First-principles data

1. Cs₃Cm(PO₄)₂ (P3̄m1, trigonal): r2SCAN shifted to the HSE06 gap RI (long-wavelength limit) 1.66, electronic contribution to the dielectric constant 2.74, real part of the complex refractive index at 589 nm 1.67, birefringence Δn at long wavelengths 0.019, birefringence value (Δn) at λ = 589 nm 0.020, reciprocal dispersive power 71
2. beta-RhBi₂: r2SCAN+rVV10 lightness in the CIE L*a*b* color space 77, CIELAB red-green coordinate a* 1, CIELAB b* 1, chroma (C*_ab) 1